DFT results

crystal  space group  system  method  remark  specific surface energy [J/m2]
In₄NiSr  Cmcm  (1 1 0) surface, slab thickness = 12.9 Å  r2SCAN+rVV10  -  1.0
ZnMg₂Si  Amm2  (0 1 0) surface, slab thickness = 5.8 Å  PET-OMAD-S (machine-learned potential)  -  0.9
Lu2ZrO5  Cmcm  (001) surface, 5.4 Å film  r2SCAN+D3(BJ)  -  1.7
AlZnPdBa  R3m  (112̄0) surface, slab thickness = 8.7 Å  hybrid DFT (HSE06)  doubtful: it includes the strain energy of another functional's geometry  0.8
Co2Pt3Ni  P-3m1  (0001) surface, 6.4 Å film  r2SCAN+rVV10  -  1.5
CuPdSrAsSb  P4/nmm  (1 0 0) surface, slab thickness = 9.0 Å  hybrid DFT (HSE06)  doubtful: it includes the strain energy of another functional's geometry  0.6
ZnAgPdCa  R3m  (112̄0) surface, slab thickness = 6.6 Å  DFT-PBEsol  -  1.0
Ga₂PAs  P2₁/m  (0 1 0) surface, slab thickness = 5.9 Å  MS-B86bl  doubtful: it includes the strain energy of another functional's geometry  0.7
Bi₂La₃Te  Immm  (1 0 0) surface, slab thickness = 9.2 Å  optPBE-vdW  doubtful: it includes the strain energy of another functional's geometry  0.9
Pt₃Hf₂  I4/mmm  (0 0 1) surface, slab thickness = 21.8 Å  PET-OMAD-S (machine-learned potential)  -  2.0
Ga₂Sr₂BaSi₂  Immm  (0 1 0) surface, slab thickness = 12.1 Å  PET-OMat-S (machine-learned potential)  -  0.7
TaTlSe₃  Pnma  (0 0 1) surface, slab thickness = 7.4 Å  DFT (r2SCAN)  -  0.1
SnCa₂Te₃  P3̄m1  (112̄0) surface, slab thickness = 4.5 Å  DFT (r2SCAN)  -  0.4
Cd₂MgSe₃  C2/m  (1 1 0) surface, slab thickness = 11.2 Å  DFT-PBEsol  -  0.5
InTiHf₃  Cmcm  (0 0 1) surface, slab thickness = 4.4 Å  r2SCAN+SOC  doubtful: it includes the strain energy of another functional's geometry  1.6
Al₂PdFe₂B₂  Cmmm  (1 0 0) surface, slab thickness = 4.3 Å  DFT (r2SCAN)  -  2.6
AlNiCa  Pbcm  (0 1 0) surface, slab thickness = 3.7 Å  DFT (r2SCAN)  -  1.4
Ga₂Ir₄SrGe₄  I4̄2m  (0 0 1) surface, slab thickness = 4.5 Å  SevenNet-0 (machine-learned potential)  -  0.9
Ba2GeO2Te2  P21/m  (010) surface, 9.6 Å film  DFT-PBEsol  -  0.4
Ca₄N₂BrI  R3̄m  (112̄0) surface, slab thickness = 3.7 Å  hybrid DFT (HSE06)  -  0.5
CrTiC  R3m  (112̄0) surface, slab thickness = 8.9 Å  WC  doubtful: it includes the strain energy of another functional's geometry  3.0
Ga₃Ba₂Si  P6̄m2  (112̄0) surface, slab thickness = 8.6 Å  r2SCAN+SOC  doubtful: it includes the strain energy of another functional's geometry  0.8
Bi₂Mg₃  R3̄c  (0001) surface, slab thickness = 14.3 Å  DFT (r2SCAN)  -  0.4
Ti2AlN  P63/mmc  (10-10) surface, 5.1 Å film  DFT (LDA)  doubtful: it includes the strain energy of another functional's geometry  2.8
tetragonal InAgSe₂  -  (1 1 0) surface, slab thickness = 10.7 Å  DFT (r2SCAN)  -  0.3
Pt₄RhTa₅  P4/mmm  (1 0 1) surface, slab thickness = 5.5 Å  DFT (r2SCAN)  -  2.6
pyrite-type PbO₂  -  (1 1 0) surface, slab thickness = 7.6 Å  WC  doubtful: it includes the strain energy of another functional's geometry  0.9
InPdSr  Pnma  (0 0 1) surface, slab thickness = 8.5 Å  DFT (r2SCAN)  -  0.9
Ni₂Cr  I4/mmm  (0 0 1) surface, slab thickness = 10.7 Å  hybrid DFT (HSE06)  doubtful: it includes the strain energy of another functional's geometry  2.2
Ca2MoO5  C2  (100) surface, 8.6 Å film  PET-OMAD-S (machine-learned potential)  -  1.0
HgZn2Te3  P3m1  (11-20) surface, 4.4 Å film  DFT (r2SCAN)  -  0.2
Cu2SnS3  Cmc21  (110) surface, 11.4 Å film  DFT (r2SCAN)  -  0.5